DFT results

According to r2SCAN+rVV10, CF4 adsorbed on bare AlN(10-10) (coverage 1.08 per nm², intact) has an adsorption-induced deformation energy of the surface of 0.02 eV, a ΔE_def of the adsorbate of 0.06 eV, an adsorbate-slab interaction energy, excluding deformation energies of -0.46 eV, a ΔEc,nl on adsorption (nonlocal dispersion term) of -0.19 eV, an adsorption-induced change in zero-point energy of 0.01 eV and a maximum adsorbate vibrational wavenumber (harmonic approximation) of 1301 cm⁻¹.
At the rev-vdW-DF2 level, the band of the symmetric C-H stretch of CH3 bonded to Al (one mode per cell) at the reacting site after the step AlMe3 → AlMe2* + Me* on bare Rh(111) surface (in-plane cell area of 1.0 nm²) (remark: such values missed their lab check in r2SCAN+rVV10; the product may have lower forms) shows a harmonic vibrational wavenumber ν̃ of 2928 cm⁻¹.
According to PBEsol on HSE06 geometries, the Zn_{Si}-Niᵢ complex in diamond cubic silicon (charge -1, spin 1/2, about Cs symmetry, nucleus: Si with 4 Si at 2.36 Å, 8.01 Å from the atom with the most spin, mean of 2 alike) (remark: the isotropic part lacks core polarization) has an isotropic HFCC of ²⁹Si of -8.70 MHz and an axial spin-dipolar term b of the ²⁹Si A-tensor (A∥ = a_iso + 2b) of -1.82 MHz.
According to transition-state theory on r2SCAN+rVV10, the reaction Si-H + H2S → Si-SH + H2 of one molecule with one Si-H bond in a-Si:H with 10 at.% H (H₁₂Si₁₀₈ model) (reacting bond 1.5 Å long, chosen for a low transition-state energy, attacked atom Si bonded to 1 H and 3 Si, leaving atom H bonded to 1 Si) (remark: not checked against measurements; a learned potential made the glass; other bonds change too; the highest of 3 saddles; includes the molecule's move from another atom, where it may react more easily; a higher saddle may lie on the way; the gap nearly closes, so one determinant may be unreliable; no tunnelling or back reaction) has a pre-exponential factor including the ZPE term at 25 °C (log10 of the value in s⁻¹) of 15.0, a log₁₀ k (k in s⁻¹, from the reactant complex, 400 °C) of 6.2, a pre-exponential factor including the ZPE term at 400 °C (log10 of the value in s⁻¹) of 14.7, a log₁₀ k (k in s⁻¹, from the reactant complex, 900 °C) of 9.9 and a pre-exponential factor including the ZPE term at 900 °C (log10 of the value in s⁻¹) of 14.7.
At the rev-vdW-DF2 level, the reaction Me-amd* → CH3NC(CH3)NCH2* + H* on Ru(10-15) precovered with 23.6 B per nm² (1.35 nm² cell, Me-amd: N,N'-dimethylacetamidinate) (remark: this method missed its lab check on clean surfaces' barriers; the barrier may be far too high, as the path may not begin at the reactant's lowest pose; the surface itself rearranges; the search may have missed a lower arrangement of the layer; the barrier may be too low, as DFT didn't follow the whole path) shows a change in transition-state energy from the clean surface, with both energies relative to the gas of -0.21 eV.
At the HSE06 on r2SCAN geometries level, InSb:C (F-43m, N_C = 9.0×10²⁰ cm⁻³, 6.25% of Sb sites) (without spin-orbit coupling, r2SCAN+rVV10 cell size and shape kept as before doping, periodically spaced neutral dopants) (remark: this method missed its lab check) shows a BM shift (undoped host, RBA, same hole density p) of 0.608 eV, an optical mass m_opt of the pristine host in the rigid-band approximation (RBA) at equivalent hole doping of 0.393 m_0 and an unscreened free-carrier plasma energy from rigid emptying of the undoped host's valence bands to the same hole concentration of 1.78 eV.
At the r²SCAN level, a Zn atom (with a share of the trapped electrons; neighbours O at 1.97, 1.98 and 2.09 Å; nearest metal Zn at 2.59 Å; 1.48 Å from the defect) at an O vacancy with one H 2.3 Å away (charge -1; as H on metal; the missing O was bonded to 1 In and 4 Zn; the metals nearest to the vacant site are Zn at 1.5 Å, Zn at 1.7 Å, Zn at 2.0 Å, Zn at 2.4 Å and In at 2.4 Å) in a-In-Zn-O (cation ratio In:Zn = 1:5) (remark: such values missed their lab check; a learned potential made the glass; it may ionize in a larger cell; metals trap two of the electrons, and in HSE06 such forms are almost never as stable as charge +1) shows a ⁶⁷Zn NQCC (C_Q) of 14.4 MHz and an electric field gradient asymmetry parameter of 0.29.
At the ωB97M-V//ωB97X-D3(BJ) level, gaseous ZrF4(NCMe) (name: (acetonitrile)tetrafluorozirconium) shows a N 2p contribution to the orbital occupied by the extra electron in the rearranged anion of 38 %, a C 2p contribution to the orbital occupied by the extra electron in the rearranged anion of 24 %, a Zr 4d contribution to the orbital occupied by the extra electron in the rearranged anion of 15 %, a C 2s contribution to the orbital occupied by the extra electron in the rearranged anion of 6 %, a F 2p contribution to the orbital occupied by the extra electron in the rearranged anion of 5 % and a contribution from outside the free atoms' occupied shells to the added electron's orbital in the rearranged anion of 7 %.
According to LAK on r2SCAN geometries, a Ga atom (bonded to 4 O; 2.98 Å from the defect) at interstitial H (charge -1; as H on metal; nearest metals Zn at 1.7 Å, Ga at 1.8 Å, In at 2.6 Å, Ga at 3.0 Å and Zn at 3.0 Å) in amorphous In-Ga-Zn-O (In:Ga:Zn = 2:1:3) (remark: such values missed their lab check; a learned potential made the glass; usually not the lowest form at this charge) has a C_Q (e²qQ/h) of ⁷¹Ga of 14.0 MHz.
According to TASK, O interstitial near the m-HfO₂(001)/a-SiO₂ interface (5.1 Å into the monoclinic HfO2 from interface 2, bonded to 3 Hf + 1 O at charge +2, bonded to 3 Hf at charge -2) (remark: one site in one model; shallow levels aren't counted; the defect moves or rebonds away from this site) has a thermodynamically stable charge state at EF = E_VBM of monoclinic HfO₂ of 2 e and a defect charge state favoured when the Fermi level sits at the conduction-band minimum of m-HfO₂ of -2 e.
At the HISS level, H_i defect in amorphous In-W oxide, cation ratio In:W = 5:1 (N = 165 atoms, sample 3, EF − E_CBM = 0, with respect to ½H₂) (remark: a learned potential made the glass; not checked against measurements) shows a min. E_f over sites (charge state +1) of -0.42 eV, a defect formation energy at the lowest-energy site (q = -1, only the hydride counted for q = -1) of 0.03 eV and a formation energy E_f at the most favorable site for OH with two neighboring trapped electrons at charge -1 of -0.84 eV.
At the r2SCAN+rVV10 level, an O atom (bonded to C and Hf; accepting an H bond from N; one of 4 alike) of intact adsorbed Hf(OMe)4 on (0001)-oriented β-Si₃N₄ with 6.0 F per nm² and 6.0 NH per nm² (adsorption density 0.67 nm⁻²) (remark: at best metastable, as a reacted form is lower) shows a r(O-C) of 1.41 Å, a r(O-Hf) of 1.97 Å, a length of the hydrogen bond accepted from nitrogen, measured between H and the acceptor of 2.01 Å and a z − z(top heavy atom of the adsorbate-free surface) of 1.5 Å.
According to RPBE//r2SCAN+rVV10, the reaction O-H* + O-ZnCl* → (O)2Zn* + HCl (later ligand exchange; following O-H* + ZnCl2 → O-ZnCl* + HCl; the grafted Zn is bonded to one O and one OH of the surface) on amorphous SiO₂ surface bearing 4.1 OH groups per nm² (A = 1.45 nm² per surface cell) (remark: not checked against measurements; may be largely strain; one patch of a glass that a learned potential made) has a reaction energy ΔEr to the isolated products of 1.75 eV, a reaction energy with products still adsorbed of 1.58 eV and a desorption energy of the gas-phase product of 0.18 eV.
At the r2SCAN+rVV10 level, Pca2₁ Hf₀.₅Zr₀.₅O₂:N (3.12% anion-site substitution, 1.56% of O sites vacant for charge compensation) ((001) film, 0% biaxial strain, Hf₁₆Zr₁₆O₆₁N₂ SQS cell, homogeneous polarization switching via Pbcm with O crossing the cation planes) shows a volume per cation at the transition state of 33.02 Å^3 and a theoretical bandgap energy (at the transition state) of 3.08 eV.
According to PBEsol on HSE06 geometries, the Tc_{Al} defect in α-aluminum oxide (space group R-3c, No. 167) (charge state +3, total spin 1/2, approximate point group C1) has a total aluminum spin population of 0.03 electrons, a total oxygen spin population of 0.29 electrons and a total technetium spin population of 0.68 electrons.
According to PBEsol on r2SCAN+rVV10 geometries, a free-standing (011) film of 8 cation layers cut from polar orthorhombic (Pca21) ZrO2 (polar axis c, with 3 HCl taken up on each face per 38 Å² cell) (remark: not checked against measurements; includes the effect of the field from its faces' net charge; it may have no barrier to the lower form; only metastable) has a surface excess energy per unit area relative to the parent crystal and gaseous HCl at 0 K, averaged over both sides of -0.151 J/m^2 and an E − E_ref (ref.: bulk monoclinic P21/c with isolated HCl at 0 K) of 7.8 meV per cation.